DFT results

We ran r²SCAN+U on Mg4VO5 (P-3m1) and found that its enthalpy of formation is -2.86 eV/atom. We ran hybrid DFT (HSE06) on CuPt2TiO7 (P-1) and found that its enthalpy of formation is -1.22 eV/atom. When Th4CN3 (Pm-3m) is calculated with DFT (r2SCAN), the enthalpy of formation is -1.41 eV/atom. We ran r²SCAN+rVV10 on InGaN2 (I-42d) and found that its enthalpy of formation is -0.40 eV/atom. We ran DFT (r2SCAN) on Pt3Al5Ge (P3m1) and found that its enthalpy of formation is -0.88 eV/atom. We ran DFT (r2SCAN) on RbBaSnNbO6 (P4/nmm) and found that its enthalpy of formation is -2.60 eV/atom. We ran DFT (r2SCAN) on PtGaO2 (P63/mmc) and found that its enthalpy of formation is -1.40 eV/atom. When RhIr4 (Immm) is calculated with DFT (r2SCAN), the enthalpy of formation is -0.01 eV/atom. We ran r²SCAN+rVV10 on BaY3Te4 (P63mc) and found that its enthalpy of formation is -1.68 eV/atom. When Mg3Ta3Pd4 (P4/mmm) is calculated with DFT-PBEsol, the enthalpy of formation is -0.48 eV/atom. When BaScO3 (Pm-3m) is calculated with DFT (r2SCAN), the enthalpy of formation is -3.05 eV/atom. We ran DFT (r2SCAN) on PbSc3Te6 (R-3) and found that its enthalpy of formation is -1.13 eV/atom.